| Formula | System | Functional | Remark | Segregation energy relative to a substitutional site in bulk Al<sub>3</sub>Sc (negative = favorable segregation) [eV] |
|---|---|---|---|---|
| Ru substituting for Al at the Σ5 (210)[001] symmetric tilt grain boundary in L12 Al3Sc | substituting for Al 3.9 Å from the boundary plane, one solute atom per 1.12 nm² | r2SCAN meta-GGA | not checked against measurements | -0.15 |